Fe14MnCo (I4/mmm)
functional: PBEsol
energy of formation: 0.02 eV per atom

tetragonal Ti₄FeAl₅ (P4/mmm), on the lattice of Mn4FeAl5
functional: LDA
density of states within about 0.2 eV of the Fermi level: 0.834 states/eV per atom

cubic PtN₂ (Pa3̄), -0.8% biaxial strain in the (001) plane
functional: HSE06
volume: 9.0 Å³ per atom

rhombohedral Co₃BiO₈ (R3̄m), at 20 GPa
functional: PBEsol+DMFT
largest lasting moment of a d shell in the paramagnet: 0.614 μB
largest instantaneous moment of a d shell: 1.404 μB
mass enhancement of the quasiparticles: 2.117